Calculated properties

According to r2SCAN+rVV10//rev-vdW-DF2, the reaction CH3OH* → CH3* + OH* on Rh(100) (remark: the same calculation in rev-vdW-DF2 missed its lab check) has an activation energy from the adsorbed reactant of 1.41 eV and an apparent activation energy relative to the gas-phase reactant of 0.58 eV.
According to rev-vdW-DF2, the surface step Mo(C6H6)(CO)3* → Mo(cyclo[CCHCHCHCHCH])(CO)3* + H* on an Mo(110) surface pre-dosed with 9.1 CO per nm² (1.75 nm² cell) (remark: this method missed its lab check on clean surfaces' barriers; the barrier may be too high, as the path starts above the reactants' lowest state) has an activation energy from the adsorbed reactant of 2.85 eV.